[r2SCAN on HSE06 geometries] diamond (carbon), boron at a substitutional site complexed with a native carbon interstitial, charge 0, spin 1/2, about Cs symmetry, nucleus: B with 5 C at 1.54 to 1.89 Å, part of the defect, 1.54 Å from the atom with the most spin: ¹¹B nuclear quadrupole coupling eQV_zz/h = 1.79 MHz, site spin magnetisation (Voronoi-cell integration) = 0.004 electrons
[DFT-HSE06] zinc-blende boron nitride, oxygen-on-nitrogen substitution complexed with a silicon-on-boron substitution, charge +1, spin 1/2, about Cs symmetry, nucleus: B with 4 N at 1.53 to 1.57 Å, 2.51 Å from the atom with the most spin, mean of 2 alike (remark: this charge is never the stable one): ¹¹B nuclear quadrupole coupling eQV_zz/h = 0.49 MHz, asymmetry of the EFG tensor = 0.84, site spin magnetisation (Voronoi-cell integration) = 0.018 electrons, l = 0 projected spin population in the atom's PAW sphere = 0.002 electrons, spin-up minus spin-down p occupation in the atom's PAW sphere = 0.002 electrons
[r2SCAN on HSE06 geometries] gallium arsenide, boron-on-gallium substitution complexed with a gallium-site vacancy, charge -2, spin 1/2, about Cs symmetry, nucleus: B with 4 As at 2.13 to 2.16 Å, part of the defect, 2.13 Å from the atom with the most spin: ¹¹B nuclear quadrupole coupling eQV_zz/h = 0.20 MHz, site spin magnetisation (Voronoi-cell integration) = 0.009 electrons